Computed values

interstitial Zr inside the layer in free-standing monolayer 1T-ZrS2
functional: rev-vdW-DF2
remark: depends on the cell's size; a carrier spreads over the cell; the same atoms are lower as another defect; not checked against measurements
binding energy of the free neutral atom to the sheet (positive if bound): 5.71 eV

an adatom of B on free-standing monolayer 2H-WSe2
functional: HSE06 hybrid DFT
remark: the same atoms are lower as another defect; not checked against measurements
binding energy of the free neutral atom to the sheet (positive if bound): 1.96 eV

N adsorbed on free-standing monolayer 1T-SnS2
functional: r²SCAN+rVV10
remark: the same atoms are lower as another defect; not checked against measurements
binding energy of the free neutral atom to the sheet (positive if bound): 2.11 eV

Ni adsorbed on free-standing monolayer 1T-HfS2
functional: rev-vdW-DF2
remark: not checked against measurements
binding energy of the free neutral atom to the sheet (positive if bound): 4.45 eV

in-layer C interstitial defect in free-standing ML 2H-MoS2
functional: HSE06 hybrid DFT
remark: the same atoms are lower as another defect; not checked against measurements
binding energy of the free neutral atom to the sheet (positive if bound): 2.63 eV

aluminum adatom on a free-standing trigonal-prismatic (2H) MoTe2 monolayer
functional: HSE06 hybrid DFT
remark: not checked against measurements
binding energy of the free neutral atom to the sheet (positive if bound): 1.34 eV

gold adatom on a free-standing trigonal-prismatic (2H) MoSe2 monolayer
functional: r²SCAN+rVV10
remark: not checked against measurements
binding energy of the free neutral atom to the sheet (positive if bound): 1.04 eV

interstitial of Se within the atomic layer of unsupported monolayer 2H-WSSe (Janus)
functional: r²SCAN+rVV10
remark: the same atoms are lower as another defect; not checked against measurements
binding energy of the free neutral atom to the sheet (positive if bound): -4.21 eV

Al adsorbed on free-standing monolayer 1T-PtS2
functional: r²SCAN+rVV10
remark: the same atoms are lower as another defect; not checked against measurements
binding energy of the free neutral atom to the sheet (positive if bound): 2.47 eV

extra H atom on the surface of free-standing puckered monolayer GeS
functional: HSE06 hybrid DFT
remark: not checked against measurements
binding energy of the free neutral atom to the sheet (positive if bound): 1.04 eV

nickel ad-atom on a free-standing single sheet of hexagonal BN
functional: rev-vdW-DF2
remark: not checked against measurements
binding energy of the free neutral atom to the sheet (positive if bound): 1.14 eV

O adsorbed on free-standing monolayer 1T-SnSe2
functional: HSE06 hybrid DFT
remark: the same atoms are lower as another defect; not checked against measurements
binding energy of the free neutral atom to the sheet (positive if bound): 3.23 eV

adatom of H on the Se face on free-standing monolayer MoSSe (Janus 2H)
functional: HSE06 hybrid DFT
remark: the same atoms are lower as another defect; not checked against measurements
binding energy of the free neutral atom to the sheet (positive if bound): 0.46 eV

S adatom on freestanding monolayer 2H-WS2 under 4% biaxial tensile strain
functional: r²SCAN+rVV10
remark: not checked against measurements
binding energy of the free neutral atom to the sheet (positive if bound): 1.93 eV

In adatom on a freestanding InSe monolayer
functional: r²SCAN+rVV10
remark: depends on the cell's size; not checked against measurements
binding energy of the free neutral atom to the sheet (positive if bound): 1.33 eV

lone H adatom on free-standing Cairo-pentagonal monolayer PdS2
functional: r²SCAN+rVV10
remark: not checked against measurements
binding energy of the free neutral atom to the sheet (positive if bound): 1.40 eV